Computed values

* orthorhombic Ni₃La₂ [Cmce]: DFT (r2SCAN) magnetic moment per atom 0.00 μ_B/atom
* monoclinic Li₁₂Nb₄O₁₇ [Cm]: derived from HSE06, and from the study of self-trapping (r2SCAN, with the carrier's self-interaction removed), with any spin-orbit correction calculated band gap (including any spin-orbit correction) minus the self-trapped hole level depth 2.42 eV
* orthorhombic Hf₂FeN₄ [Cmcm]: DFT (r2SCAN) average volume per atom 11.3 Å³/atom
* Zr5Ti7O24 [Pc]: DFT (r2SCAN) r2SCAN-calculated ε_inf 5.77
* rhombohedral CdCaO₂ [R3̄m]: hybrid DFT (HSE06) magnetic moment per atom 0.00 μ_B/atom
* anti-CdI2-type Ti2O [P-3m1]: DFT (r2SCAN) theoretical density 5.11 g/cm^3, energy relative to competing phases 6 meV atom⁻¹, cohesive energy (E_coh) 6.05 eV/atom, electronic density of states at the Fermi level N(E_F) 0.31 per eV per atom; vs experimental value: density 5 g/cm³ (hexagonal, X-ray density)
* ZnAlSbTe [R3m]: r2SCAN+rVV10 K_0 54 GPa
* cubic NiHfGe [F4̄3m]: hybrid DFT (HSE06) calculated electronic band gap 0.71 eV
* monoclinic IrRh₂S₄ [C2/m]: r2SCAN+rVV10 magnetic moment per atom 0.00 μ_B/atom
* monoclinic Cu₂Pd₈Mn [C2/m]: DFT (r2SCAN) E_f -0.17 eV/atom
* wulfenite (MoPbO₄) [I4₁/a], (101) surface plane: r2SCAN+rVV10 surface energy 0.47 J/m^2
* monoclinic GaCuOS [P2₁/c]: hybrid DFT (HSE06) E_f -1.08 eV/atom
* orthorhombic Al₃GaLi₂O₄N₂ [Pmc2₁]: r2SCAN+rVV10 theoretical density 3.46 g/cm^3, energy relative to competing phases 39 meV atom⁻¹, cohesive energy (E_coh) 5.58 eV/atom
* rhombohedral In₃Tl₂LiF₁₂ [R3̄m], (011̄2) surface plane: DFT (r2SCAN) (remark: perhaps lowered by a distortion) surface energy 0.31 J/m^2
* orthorhombic CoVB₃ [Cmcm], (151) surface plane, spin polarisation off: DFT (r2SCAN) E_vac − E_F 4.78 eV
* cubic Hf₇N₈ [Fm3̄m]: DFT (r2SCAN) K_0 251 GPa